Computed values

With r2SCAN, we obtain for Al-site S at the [1-10] symmetric tilt Σ3 (111) grain boundary in CsCl-type RuAl (solute on the roomiest Al site, 0.62 nm² of boundary per solute atom) (remark: not checked against measurements) an impurity segregation energy with respect to a substitutional lattice site in bulk RuAl (negative if bound) of 0.68 eV.
Calculations on Si substituting for Ru at the coincidence interface of RuAl(110) with N-terminated TiN(111) (one solute atom per 1.64 nm², matched at 13:21 surface cells, rotated by 11.3°, TiN strained by 1.7% and -1.2%) with r2SCAN (remark: not checked against measurements; an idealized interface, with no sites tried inside the TiN) yield a solute segregation energy to the energetically preferred site from a substitutional site in bulk RuAl (negative if bound) of -1.36 eV.